Computed values

## ligand-exchange pathway from WBr5 + SiH2I2 to WBr4I + SiH2BrI in the gas phase
CCSD(T)//ωB97X-D3(BJ) results
remark: not checked against measurements; strong spin-orbit coupling is left out
reaction enthalpy at 298 K: -12.0 kJ/mol

## CHNH on η2-CuAl(001), Al/Cu termination, axes chosen so that b < c < a
RPBE//rev-vdW-DF2 results
remark: the same calculation in rev-vdW-DF2 missed its lab check
formation energy (against CH4(g), NH3(g) and H2(g)): 1.49 eV

## monoclinic ZrO2, tantalum dopant on a zirconium site complexed with a lanthanum dopant on a zirconium site, most stable configuration of each charge state
DD-r2SCAN results
remark: not checked against measurements
lowest principal value of the elastic dipole (positive if it expands the crystal) (charge 0): 6.2 eV
middle principal value of the elastic dipole (positive if it expands the crystal) (charge 0): 13.6 eV
highest principal value of the elastic dipole (positive if it expands the crystal) (charge 0): 17.0 eV

## amorphous In-Ga-O with In:Ga = 3:1, In atom (with a share of the trapped electrons; neighbours O at 2.05, 2.22, 2.23, 2.39 and 2.42 Å; nearest metal In at 2.95 Å; 4.48 Å from the defect) at interstitial H (charge -1; as a hydroxyl; nearest metals Ga at 2.3 Å, In at 2.7 Å, In at 2.8 Å, In at 2.9 Å and In at 3.1 Å)
r2SCAN ΔSCF results
remark: not checked against measurements; a learned potential made the glass; metals trap two of the electrons, and in HSE06 such forms are almost never as stable as charge +1; includes a lasting rearrangement of the glass; without the cell's charged background, about 0.2 eV higher per unit of positive charge
core-level In 3d binding-energy shift (relative to its element's mean in the defect-free film): -0.12 eV

## TiSi2 (Fddd), substrate-free layer, 2.98 nm thick, parallel to the (001) plane, lattice parameters ordered a < b < c, thickness 14 atomic layers, top face covered with an ordered layer of adsorbed hydrogen at 5.1 atoms/nm², [1-10] transport at 300 K
RPBE on rescaled r2SCAN geometries results
remark: not checked against measurements
ballistic conductance per width (Fermi level shifted by -0.2 eV): 19.7 G₀/nm
ballistic conductance per width (Fermi level shifted by -0.1 eV): 18.6 G₀/nm
ballistic conductance per width (Fermi level shifted by +0.1 eV): 17.1 G₀/nm
ballistic conductance per width (Fermi level shifted by +0.2 eV): 17.6 G₀/nm

## Nb (Im-3m), H-O pair (interstitial H and interstitial O), 108-site supercell, 2.59 Å apart, sharing 2 host neighbours, H beside 4 Nb, O beside 6 Nb
r²SCAN results
remark: not checked against measurements
binding energy (positive if they attract): -0.063 eV

## •N=Si2 center near the interface of Si3N4 on Si(001), at a depth of 0.6 Å in the Si from interface 1
TASK results
remark: one site in one model; shallow levels aren't counted
stable charge with the Fermi level at the VBM of Si: 0.00 e
stable charge with the Fermi level at the CBM of Si: -1 e

## initially bare GaN(10-10), after adsorbing 6.1 H per nm², 0.99 nm² cell
r2SCAN+rVV10 results
number of broken back bonds in the cell: 0

## RhCl(PF3)2(a) → RhCl(PF3)(a) + PF3(a) on oxygen-precovered rhodium (211) at 7.9 O nm⁻², 1.78 nm² surface supercell
r2SCAN+rVV10//rev-vdW-DF2 results
remark: the same calculation in rev-vdW-DF2 missed its lab check on clean surfaces' barriers; the barrier may be far too high, as the path may not begin at the reactant's lowest pose; the layer rearranges into a higher form than its reference, and a lower one may exist; the slab's lower magnetic state isn't used
energy of the transition state relative to the gas-phase reactant: -2.95 eV

## SiH2Cl2 on Si-terminated Mo3Si(110) with 8.9 Cl atoms per nm² preadsorbed, 1.35 nm² surface supercell
optB88-vdW//rev-vdW-DF2 results
remark: the same calculation in rev-vdW-DF2 missed its lab check on clean surfaces; it may split as it lands
adsorption energy (negative if bound): -0.35 eV

## amorphous phase of In-Ga-Zn-O with 1:3:2 cation stoichiometry, O atom (bonded to 4 Zn; to 1 Ga and 3 Zn without the defect; 2.18 Å from the defect) at an O vacancy holding two H (charge +2; as one H on metal and a hydroxyl; the missing O was bonded to 2 Ga and 2 Zn; nearest metals Zn at 1.5 Å, Ga at 1.9 Å, Zn at 2.2 Å, Ga at 2.3 Å and Ga at 3.3 Å)
HSE06 on r2SCAN geometries results
remark: such values missed their lab check; a learned potential made the glass; the sign means little, as η is near 1
quadrupole coupling C_Q of ¹⁷O: -4.00 MHz

## bare Ge(100) in the p(2×2) buckled-dimer reconstruction, O atom (in MoO2; bonded to Mo, and to Ge of the surface) of the adsorbed product of the step MoO2Cl* → MoO2* + Cl* (earlier: MoO2Cl2 dissociates at its bond to Cl), adsorbed at a surface density of 0.78 × 10¹⁴ per cm²
r2SCAN ΔSCF on r2SCAN+rVV10 geometries results
remark: its lab check passed, but had no case like this; the product may have lower forms
core-level O 1s binding energy (from the vacuum level of the adsorbate-free surface, calibrated to one measured line): 534.77 eV

## amorphous In-Ga-O with In:Ga = 2:1, In atom (bonded to 5 O; 3.65 Å from the defect) at interstitial H (charge -1; as a hydroxyl; nearest metals In at 2.8 Å, In at 2.9 Å, Ga at 2.9 Å, In at 3.0 Å and In at 3.1 Å)
LAK on r2SCAN geometries results
remark: such values missed their lab check, which had only other elements; a learned potential made the glass; metals trap two of the electrons, and in HSE06 such forms are almost never as stable as charge +1; includes a lasting rearrangement of the glass
quadrupole coupling C_Q of ¹¹⁵In: 254 MHz

## attack of H2O2 on the Si-N bond of the silicon nitride model cluster SiF3-N(SiH3)2 in aqueous solution, cleaving it with the O-O bond of H2O2 preserved, with 3 extra explicit water molecules and 1 M etchant, via an associative route
LC-ωPBE-D3(BJ)/SMD//B3LYP-D4 results
remark: this method missed its lab check; ωB97M-V's Si-N barriers are far below those from measured etch rates
Gibbs energy barrier at 25 °C (largest rise from the reactants or any minimum reached first): 49.5 kJ/mol
log10 of the Eyring rate per bond in s⁻¹ (25 °C, 1 mol/L of etchant): 4.1

## the reaction Si2H6* → SiH3SiH2* + H* on Mo(321) precovered with 6.3 I per nm², 1.11 nm² cell
rev-vdW-DF2 results
remark: the layer rearranges into a higher form than its reference, and a lower one may exist; the saddle is mainly another motion than the bond's breaking
Si-H distance in the transition state (breaking bond): 1.90 Å
magnitude of the transition state's imaginary frequency (rigid slab): 528 cm-1
net Bader charge on the adsorbate in the transition state: -0.93 e
zero-point correction to the forward barrier: -0.07 eV

## WSi2 (I4/mmm), palladium interstitial migration
r²SCAN results
remark: not checked against measurements
migration barrier (within the (001) plane): 3.31 eV
upper bound on the migration barrier (in all three dimensions): 3.86 eV

## reconstructed bare monoclinic HfO2(001) with O then replaced by 2 F at 2.8 per nm², recoil ejection of HfF2 from the surface, collective outward surface-normal recoil of 21.6 eV on HfF2 with its co-shared ligands, 4 Hf-O and 2 F-Hf substrate bonds, Hf 1.21 Å below the highest atom, 1.06 nm² cell, 0 K, one trajectory, ejecta = kicked atoms and ligands that came along, less those that separated
r2SCAN molecular dynamics results
magnetic moment within the departing fragment's atomic spheres (at 113.37 fs): 0.00 μB
magnetic moment within the departing fragment's atomic spheres (at 140.59 fs): 0.00 μB
magnetic moment within the departing fragment's atomic spheres (at 169.65 fs): 0.00 μB
magnetic moment within the departing fragment's atomic spheres (at 201.2 fs): 0.00 μB

## Cl-terminated Si0.5Ge0.5(100)-(2×1) (one Cl per dimer atom), surface Si atom (bonded to Si and 2 Ge, and to O of the adsorbate; 2.1 Å below the adsorbate-free surface's top heavy atom) beside reacted MoO2Cl2 (turned into Cl3MoO2 (with Cl from the slab, on Si)), adsorbed at a surface density of 0.82 × 10¹⁴ per cm²
HSE06 ΔSCF on r2SCAN+rVV10 geometries results
remark: its lab check passed, but had no case like this; one random arrangement of the alloy; other products may be lower
core-level Si 2p3/2 binding energy (from the vacuum level of the adsorbate-free surface, calibrated to one measured line): 106.20 eV
core-level Si 2p3/2 binding-energy shift (relative to the substrate's own line): 0.76 eV

## fcc Cu symmetric tilt Σ5 (310)/[001] GB with Fe solute, 0.81 nm² per solute atom
RPBE results
remark: only its sign in r2SCAN was checked against measurements
Rice-Wang change in the work of separation per solute atom (negative if embrittling) (solute left where the cleavage finds it): 0.45 eV

## reaction SiH3N(CH3)2* → N(CH3)2* + SiH3* on Ru/Si-terminated CsCl-type RuSi(110) precovered with 12.3 O per nm², 0.97 nm² surface supercell
harmonic transition-state theory on optB88-vdW//rev-vdW-DF2 results
remark: the same calculation in rev-vdW-DF2 missed its lab check on clean surfaces' barriers; the surface itself rearranges; counts from the reactant's rearranged layer; the top may be too high, as its layer is in a higher form than the reactant's; the search may have missed a lower arrangement of the layer; may include a further rebuilding of the surface; may be too fast, as any rise to the separated fragments isn't counted
log10 of the reaction probability per collision from the gas (300 °C, if the layer doesn't block it): -18.3

## short-circuited Mo(110)/HfO2(001)/Mo(110) capacitor with a polar Pca2_1 film, 8 cation planes thick, bcc Mo strained to fit the film, abrupt single-domain model, polarization counted from cubic fluorite, with 1/2 O added for each outermost cation at its top interface, polarized away from the top interface
r2SCAN+rVV10 results
remark: not checked against measurements
shift of the top interface's electron barrier from the stoichiometric interface's: -0.17 eV

## reaction Al(acac)I* → AlI* + acac* on Al-terminated NiAl(100), acac: acetylacetonate
optB88-vdW//rev-vdW-DF2 results
remark: this method puts whole depositions too far uphill
reaction energy (each species adsorbed separately): 0.06 eV

## HfZrO4 (Pc), La on Zr's site next to Ta on Hf's site, polar orthorhombic phase, Hf and Zr in alternate (001) planes, charge +1, spin 1/2, about C1 symmetry, nucleus: Zr with 7 O at 2.02 to 2.27 Å, 2.12 Å from the atom with the most spin
PBEsol on HSE06 geometries results
remark: a lower, rearranged state exists; the isotropic part lacks core polarization
axial ⁹¹Zr hyperfine coupling b (A∥ = a + 2b): -0.99 MHz

## Ir(cyclo[C(CH2)CHCHCHCH])(cod) adsorbed on Ir(100), cod: 1,5-cyclooctadiene
RPBE//rev-vdW-DF2 results
remark: the same calculation in rev-vdW-DF2 missed its lab check; an adsorbate's ring lies on the surface, and has nearly left its metal
formation energy (against Ir(s), CH4(g) and H2(g)): 15.52 eV